crystal; symmetry; system; functional; remark; surface energy γ [J/m2]
CuBaSi; P-6m2, hexagonal; (11-20) face, thickness t = 10.3 Å; AM05; doubtful: it includes the strain energy of another functional's geometry; 0.9